With r2SCAN, we obtain for Zr2GeN4 [P212121] a formation energy of -1.22 eV per atom.